DFT results

cubic MnTlCs2Cl6 (Fm-3m, No. 225), (110) surface plane, d_slab = 7.5 Å | HSE12s | magnetization M: 0.40 μ_B/atom
monoclinic IrFe2 (C2/m, No. 12), (001) surface plane, d_slab = 17.5 Å | r2SCAN+rVV10 | magnetization M: 2.25 μ_B/atom